DFT results

At the r2SCAN + T-matrix and Boltzmann transport level, vanadium substituting for C in β-SiC (1×10²⁰ cm⁻³ defects in the +3 charge state, V displaced on relaxation into an interstitial–vacancy-like pair, without phonon–carrier scattering) (remark: this method missed its lab check on dopants that give free carriers) shows an avg. phonon-defect scattering rate (ΔM only, f = 2 THz) of 0.14 ns⁻¹, an avg. phonon-defect scattering rate (ΔM only, f = 3 THz) of 0.82 ns⁻¹, an avg. phonon-defect scattering rate (ΔM only, f = 4 THz) of 3.4 ns⁻¹, an avg. phonon-defect scattering rate (ΔM only, f = 6 THz) of 40 ns⁻¹, an avg. phonon-defect scattering rate (ΔM only, f = 8 THz) of 110 ns⁻¹ and an avg. phonon-defect scattering rate (ΔM only, f = 12 THz) of 41 ns⁻¹. At the r2SCAN + T-matrix and Boltzmann transport level, the point defect P(Si) in zinc-blende Ge0.5Si0.5 (ordered cell, defect charge +1, defect density 1e20 cm⁻³, scattering by free carriers not included) (remark: this method missed its lab check on dopants that give free carriers; the real, disordered material conducts heat much less well) shows an avg. phonon-defect scattering rate (ΔM only, f = 0.5 THz) of 1.5e-05 ns⁻¹, an avg. phonon-defect scattering rate (ΔM only, f = 1 THz) of 0.00026 ns⁻¹, an avg. phonon-defect scattering rate (ΔM only, f = 1.5 THz) of 0.0015 ns⁻¹, an avg. phonon-defect scattering rate (ΔM only, f = 2 THz) of 0.0062 ns⁻¹, an avg. phonon-defect scattering rate (ΔM only, f = 3 THz) of 0.077 ns⁻¹ and an avg. phonon-defect scattering rate (ΔM only, f = 4 THz) of 0.080 ns⁻¹.